DFT results

1. LiGaS2 (C2): PBE+D3(BJ) highest zone-centre vibration of the computed cell 492.2 cm⁻¹
2. In3AlPAs3 (#6): PBEsol highest zone-centre vibration of the computed cell 389.8 cm⁻¹, energy of mixing from In4PAs3 and Al4PAs3 in the Pm structure 10.11 meV/atom